DFT results

formula, symmetry, system, functional, remark, only thermodynamically stable charge state [e]
Mg3CdTe4, P-43m, "interstitial Ar, an ordered alloy", HSE06 hybrid DFT, a lower state may be missing; this method missed its lab check, 0.00
tetragonal Al2AsSb, P-4m2, "substitutional N on the Sb site, an ordered alloy", r2SCAN+rVV10 with HSE06 band edges, -, 0.00